{"formula": "HI on Ir(111) at an initial Cp coverage of 1.9 nm⁻²", "case": "simulation cell of 1.61 nm² in the surface plane", "xc": "rev-vdW-DF2", "remark": "this method missed its lab check on clean surfaces; the layer rearranges into a lower form than its reference; an adsorbed state may be short-lived; the clean surface was searched harder than the layer; the clean surface's cell may differ in width; it binds differently on the clean surface", "adsorption energy relative to that on the clean surface (positive = destabilized) [eV]": 0.23}